Computed values

compound  case  functional  remark  energy change from the stoichiometric interface (relative to N2 at 0 K, uncorrected) [eV per N removed]
short-circuited Al(111)/wurtzite Al₀.₆₇Sc₀.₃₃N(0001)/Al(111) capacitor  8 cation planes thick, ordered alloy with zigzag chains of the rarer cation, fcc Al strained to fit the film, abrupt single-domain model, with 1/3 N removed for each outermost cation at its top interface, polarized toward the top interface  PBEsol with a finer k-mesh on r²SCAN+rVV10 geometries  not checked against measurements; an electrode reconstructed; an electrode reconstructed in the reference capacitor; includes any change in the interface's reconstruction  3.67